Computed values

## intermetallic Cs3Ag3Bi2 (R-3m)
PBEsol-1/2 results
excess of the least direct gap over the band gap in PBEsol-1/2: 0.20 eV